Computed values

With PBEsol, we obtain for tetragonal Li2HgI4 (lithium mercury iodide) (space group #121) (0.5 GPa) a V/N of 34 A^3/atom.
With PBEsol, we obtain for YSeO (space group Cmce) a G_VRH of 46.51 GPa, an isotropic Young's modulus in the Voigt–Reuss–Hill (VRH) scheme of 121.4 GPa, a VRH Poisson's ratio of 0.305, a polycrystalline longitudinal sound velocity of 5.340 km/s, a polycrystalline shear wave velocity of 2.829 km/s and a Debye temperature from elastic constants of 362.5 K.
Calculations on Rb2K2Sr3CaP4 (space group Fmm2) with DD-r2SCANH yield a calculated bandgap energy of 2.4 eV.
With LDA, we obtain for monoclinic Sn4S6TeSe (space group #8) a density of states N(E) averaged over approximately E_F ± 0.4 eV of 0.126 states/eV per atom and a mixing energy relative to Sn2S3Se and Sn2S3Te in the C2/m structure of 0.730 meV/atom.
With r²SCAN, we obtain for cubic intermetallic ZrZnGa (space group #216) an enthalpy of formation of -0.2 eV/atom.
In the lab, NbS2 (P63/mmc) shows a = 3.31, c = 11.89 Å (hexagonal, two-layer) and a density of 4.41 g/cm³ (hexagonal). With r2SCAN+D3(BJ), we obtain for 2H-niobium(IV) sulfide (space group #194) a lattice parameter a of 3.333 Å, a c of 11.95 Å, a density of 4.535 g/cm³, a mean nearest-neighbor separation of 2.472 Å, a min. Nb–1NN distance of 2.472 Å and a maximum distance from Nb to its first-shell neighbors of 2.472 Å.
With r²SCAN, we obtain for 2H-AgGaO2 (space group P63/mmc) a density of 7.233 g/cm³, a mean nearest-neighbor separation of 2.024 Å, a lattice parameter a of 2.991 Å, a c of 12.43 Å and a mean bond length at the Ga site for 6-fold coordination of 1.998 Å.
Calculations on hexagonal Ti4GaC2S (space group #187) with AM05 yield an enthalpy of formation of -1.1 eV/atom.
Calculations on orthorhombic lanthanum orthovanadate (space group #50) with PET-OMAD-S (machine-learned potential) yield a lowest optical-branch frequency at the BZ center (negative for an imaginary mode) of 81.13 cm^-1.
With r²SCAN, we obtain for tetragonal YZnSbO (space group #129) a V/N of 20 A^3/atom.
With PET-MAD-S 1.6 (machine-learned potential), we obtain for monoclinic ZnCdSSe (space group #8) (biaxial ε_∥ = -0.5%, (001) plane) a V/N of 24 A^3/atom.
With HSE06, we obtain for BaAg2HfSe3S (space group P1) a calculated bandgap energy of 1.9 eV.
In experiments on AgInTe2 (I-42d) at ambient pressure, the smallest direct gap is 1.12 eV (300 K, absorption). With HISS, we obtain for tetragonal silver indium ditelluride (space group #122) (0.5 GPa) a calculated E_g (direct) of 1.414 eV.
With MACE-MPA-0 (machine-learned potential), we obtain for CrB4 (space group Immm) (-1.6% uniaxial strain along [100]) a lowest optical-branch frequency at the BZ center (negative for an imaginary mode) of 374.1 cm^-1.
Calculations on TaW3 (space group Immm) with rev-vdW-DF2 yield a lowest optical-branch frequency at the BZ center (negative for an imaginary mode) of 145.2 cm^-1.
Calculations on ScMoN3 (space group Pmc21) with HSE06 (remark: without LO-TO splitting) yield a highest Γ-point phonon frequency of 955 cm^-1.
With PBEsol, we obtain for monoclinic scandium orthoaluminate (space group #11) (biaxial ε_∥ = +1.5%, (100) plane) (remark: without LO-TO splitting) a highest Γ-point phonon frequency of 782 cm^-1.
With optB88-vdW, we obtain for monoclinic NbCdI4 (niobium cadmium iodide) (space group #12) (lattice parameters set to VCdI4 values) a density of states N(E) averaged over approximately E_F ± 0.2 eV of 1.075 states/eV per atom.
With RS-DDH+SOC, we obtain for monoclinic Ga2TeS4 (space group #12) a calculated bandgap energy of 2.4 eV.
Calculations on cubic ordered Hf0.5Zr0.5Mo2 (space group #216) with SG4 yield a V/N of 18 A^3/atom.
Calculations on triclinic ordered KI0.25Cl1.75 (space group #1) with MS0 (remark: doubtful: it includes the strain energy of another functional's geometry) yield a mixing energy relative to KCl2 and KI2 in the C2/m structure of 61.24 meV/atom.
Calculations on cubic intermetallic MoMn2Al (space group #225) (biaxial ε_∥ = -3%, (001) plane) with rVV10 yield a V/N of 13 A^3/atom.
Calculations on SrAuO2 (space group C2/m) with HSE06 yield an enthalpy of formation of -1.5 eV/atom.
With HSE06, we obtain for Sc2GeS (space group P63/mmc) a B_0 of 84 GPa.
Calculations on trigonal SnGe5 (tin germanide) (space group #156) (6 GPa) with PBEsol yield a density of states N(E) averaged over approximately E_F ± 0.2 eV of 0.044 states/eV per atom.
Calculations on rhombohedral ZnIn4Sb4S (space group #160) with HISS yield a V/N of 32 A^3/atom.
With HSE06, we obtain for Ga2AlAsSb2 (space group I-4m2) (-1% uniaxial strain along [110]) a calculated bandgap energy of 0.0 eV.
With LAK, we obtain for Fe2PdPt (space group I-4m2) a total magnetic moment per atom of 1.8 μB/atom.
With HSE06, we obtain for rhombohedral InGaAl2O6 (indium gallium aluminum oxide) (space group #148) (+1% [0001] uniaxial strain, lateral dimensions fixed) a calculated E_g (direct) of 5.138 eV.
Calculations on tetragonal BSi2As (space group #122) with PBEsol yield a lowest optical-branch frequency at the BZ center (negative for an imaginary mode) of 143.0 cm^-1.
With r²SCAN, we obtain for hexagonal intermetallic Ta2RuAl3 (space group #194) a density of 9.868 g/cm³, a mean nearest-neighbor separation of 2.646 Å, a lattice parameter a of 5.118 Å, a c of 8.071 Å and an average distance from the Ta site to its 16 nearest neighbors of 2.998 Å.
With PBEsol, we obtain for trigonal MgCdSSe (space group #156) (biaxial ε_∥ = -1.5%, (0001) plane) an E_strained − E_unstrained of 3.335 meV/atom and a ⟨σ_∥⟩ (tension positive) of -1.327 GPa.